First-principles data

| compound | space group | system | method | remark | result |
|---|---|---|---|---|---|
| MoFeGa | P-62m | vanadium-for-molybdenum substitution, substituted fraction x = 1/9 | HSE12 | doubtful: this method may have relaxed the cell to another structure than the given one | near-Fermi-level density of states (DOS, window half-width ≈ 0.4 eV) 0.260 states/eV per atom |
| Mg₂La₃In | C2/m | thallium-for-indium substitution (Tl_In), substituted fraction x = 1/4 | r2SCAN+SOC | - | near-Fermi-level density of states (DOS, window half-width ≈ 0.4 eV) 0.922 states/eV per atom |
| PtNi₃ (100) | I4/mmm | 7.2 Å thick film | r2SCAN+rVV10 | - | work function 5.12 eV |
| Ba₂GeP₂ | P2₁/c | copper-for-germanium substitution (Cu_Ge), substituted fraction x = 1/8 | vdW-DF-cx | - | theoretical widest DOS gap near the Fermi level EF 0.472 eV; theoretical E_LUMO − E_HOMO 0.000 eV |